DFT results

Within r²SCAN+rVV10, BeMn4Se5 (space group I-4) is found to have a largest atomic moment of 4.22 μB, a magnetisation of 0.00 T and a lead of parallel spins over the best other order of -130 meV per magnetic atom.